Calculated properties

Crystal, Symmetry, Case, Functional, Remark, Result
Ba2ScBiO6, No. 148, biaxially strained by -2% in the (0001) plane, mBEEF, -, volume 14.6 Å3/atom
2H-vanadium(IV) telluride, -, -, vdW-DF2, -, total magnetic moment per atom 0.34 μB per atom
Cd4SSeTe2, No. 160, biaxially strained by -0.5% in the (0001) plane, DFT (r2SCAN), -, volume 30.8 Å3/atom
WFe3Si2, No. 123, uniaxially strained by +0.75% along [100], SevenNet-0 (machine-learned potential), -, volume 11.6 Å3/atom
TiTa3Si2, No. 42, biaxially strained by +1.5% in the (001) plane, hybrid DFT (HSE06), -, DOS near EF (about ±0.2 eV) 0.444 states/eV per atom; strain energy Es 9.554 meV per atom; mean in-plane stress (negative in compression) 6.240 GPa
discandium carbide, No. 141, -, WC, -, DOS near EF (about ±0.2 eV) 0.786 states/eV per atom
LaCuAs2, No. 166, -, DFT (PBEsol), -, ρ 7.189 g/cm^3; nearest-neighbor distance averaged over all atoms 2.719 angstrom; lattice parameter a 4.333 angstrom; c lattice constant 15.01 angstrom; ⟨d⟩ from the Cu site to its 6 NNs 2.596 angstrom
AgAl5, No. 123, -, hybrid DFT (HSE06), -, volume 16.5 Å3/atom
Zr2CuAs4, No. 115, -, MACE-MPA-0 (machine-learned potential), -, lowest ω_opt(Γ) (< 0 if imaginary) 82.62 cm^-1
Ni4CuAl3, No. 123, -, TM, -, DOS near EF (about ±0.2 eV) 0.471 states/eV per atom
MgCdAl4O8, No. 216, -, hybrid DFT (HSE06), -, theoretical lowest direct band-gap energy E_dir 5.406 eV
high-temperature tetragonal niobyl phosphate, -, -, MS1, -, theoretical lowest direct band-gap energy E_dir 4.001 eV
BaPtH2, No. 166, -, DFT (PBEsol), doubtful: it relaxed to a cell whose proportions differ from the given one's by over 8%, direction-averaged hole mass mh (harmonic mean) 0.601 m_0; GH 11.41 GPa; isotropic Young's modulus in the Voigt–Reuss–Hill (VRH) scheme 30.72 GPa; C11 74.11 GPa; C12 35.39 GPa
MgInZn2, No. 65, -, DFT (PBEsol), -, DOS near EF (about ±0.2 eV) 0.319 states/eV per atom; Fermi-surface average of vF 12.84 10⁵ m/s; GH 16.74 GPa; isotropic Young's modulus in the Voigt–Reuss–Hill (VRH) scheme 45.71 GPa; orientationally averaged unscreened plasma frequency 9.650 eV; mean ρ0 × λ over crystal directions 7.440 10⁻¹⁶ Ω m²
Sr6Se3TeS2, C2/m, -, DFT (r2SCAN), without LO-TO splitting, highest-frequency Γ mode without LO–TO splitting 206 cm^-1
Sr3TiAl2O9, P-3m1, -, vdW-DF-cx, -, DOS near EF (about ±0.4 eV) 0.561 states/eV per atom